Ba$_2$MnTeO$_6$ in Fm$\bar{3}$m; r2SCAN+U; mean on-site interatomic force constant (IFC) for Ba 111 N/m; mean on-site interatomic force constant (IFC) for Mn 130 N/m; mean on-site interatomic force constant (IFC) for Te 696 N/m; mean on-site interatomic force constant (IFC) for O 169 N/m